Simulation summary

Sc6Sb4SeS [C2, monoclinic] was studied in DFT (PBEsol), where its ΔH_f equals -1.23 eV per atom.
RePd5Ge [P4/mmm, tetragonal] was studied in PET-OMat-S (machine-learned potential), where its ΔH_f equals -0.07 eV per atom.